compound & symmetry & system & method & lattice thermal conductivity (a) [W/(m K)] & lattice thermal conductivity (b) [W/(m K)] & lattice thermal conductivity (c) [W/(m K)] \\
\hline
CoCrLa2O6 & R-3 & at 300 K & r2SCAN+U & 3.5 & 3.5 & 4.5 \\